First-principles data

With rev-vdW-DF2, we obtain for α-stannous selenide a calculated minimum vertical gap between the valence and conduction bands of 0.72 eV. When it is measured, the smallest direct gap is 1.2 eV (orthorhombic, 300 K).